Ti5CN4 (R-3m), (10-110) surface; r²SCAN (remark: on (1 0 −1 10), O next to Ti, H to N and Ti); H2O dissociation barrier relative to the adsorbed molecule at the r2SCAN level: 0.41 eV; ETS for H2O dissociation in r2SCAN: -0.195 eV
orthorhombic Cu3Ge; PBEsol; rigidity modulus: 52 GPa; Young's modulus: 140 GPa
Ti2MgCaO6 (R3, #146); r2SCAN+U; bulk modulus K: 158 GPa
AcPdSi (P63/mmc); r²SCAN; magnetization M: 0.00 μB per atom